Calculated properties

r²SCAN gives C54 titanium digermanide(010) (film 13.0 angstroms in thickness) a mean density of states in a window of roughly ±0.2 eV centred on E_F of 0.432 states/eV per atom. r²SCAN predicts that rock-salt niobium carbide(001) (film 13.4 angstroms in thickness) has a mean density of states in a window of roughly ±0.2 eV centred on E_F of 0.320 states/eV per atom. AM05 predicts that a (110) film of nickel monoaluminide (NiAl) (t ≈ 12 Å, outermost Al atoms replaced with Cu) has a mean density of states in a window of roughly ±0.2 eV centred on E_F of 0.551 states/eV per atom. GGA-PBE gives the (10-10) surface of AuAg (R-3m) (5.9 Å film) a mean density of states in a window of roughly ±0.2 eV centred on E_F of 0.382 states/eV per atom. LDA (VWN) gives a sheet of Bi3Se4 (R-3m) (2 layers) a mean density of states in a window of roughly ±0.2 eV centred on E_F of 0.357 states/eV per atom. LDA gives a sheet of trigonal Hf4Se4Te3S (P3m1) (2-layer) (remark: doubtful) a mean density of states in a window of roughly ±0.2 eV centred on E_F of 0.153 states/eV per atom. r²SCAN predicts that orthorhombic PdAuSn8 (C222) has a mean density of states in a window of roughly ±0.2 eV centred on E_F of 0.340 states/eV per atom. GGA-PBE predicts that the (11-20) surface of NiCuIn (P3m1) (6.3 Å film) has a mean density of states in a window of roughly ±0.2 eV centred on E_F of 0.641 states/eV per atom.